Computed values

- (110) chalcopyrite silver gallium sulfide surface in #122, thickness t = 6.1 Å: DFT-r2SCAN EA 3.82 eV
- ε-Cu3Sn in Pmmn, (100) surface, 6.4 Å film: DFT-PBEsol E_surf 1.10 J m-2
- (110) chalcopyrite copper indium sulfide surface in #122, thickness t = 7.8 Å: DFT-PBEsol EA 4.40 eV [experimental value: CuInS2 (chalcopyrite, I-42d): electron affinity = 4.04 eV]
- Bi₂Sb₂SeTe₅, point defect Te_Sb⁰ (next to 6 Te) in a sheet, calculated in a cell of 20 atoms: DFT-r2SCAN (remark: doubtful) E_vac − EF 4.81 eV
- B20 cobalt monosilicide, point defect Si_Co⁰, Co-rich limit, 32-atom supercell: DFT (LDA) (remark: doubtful: it includes the strain energy of another functional's geometry) energy of formation 4.85 eV
- KLiHfN2 in Pmm2, neutral Hf vacancy, 30-atom cell, from the pure elements: DFT-PBEsol (remark: doubtful: it includes the strain energy of another functional's geometry) energy of formation 10.60 eV
- HfSSe, neutral Se vacancy in a sheet, 36-atom cell: DFT-PBEsol (remark: doubtful) net μ_spin per cell 0.470 μB, max. atomic spin moment ms 0.028 μB
- PtNiSi2 in Pmc21, Cu substituting for Ni (next to 2 Ni, 2 Pt and 6 Si), 25% Cu: DFT-PBEsol density of states within about 0.4 eV of the Fermi energy 0.318 states/eV per atom